DFT results

[DFT (PBE)] GaAlNP in No. 160, at 6 GPa: ΔV/V_0 = -5.229 %
[DFT (PBEsol)] L10 CoNi in No. 123, at 10 GPa: ΔV/V_0 = -3.825 %
[DFT (PBEsol)] MgSnN₂ (magnesium tin nitride) in No. 156, at 12 GPa: ΔV/V_0 = -7.855 %
[DFT (PBE)] Hf₃Zr₃Al₆C₁₀ in No. 156, at 10 GPa: ΔV/V_0 = -4.473 %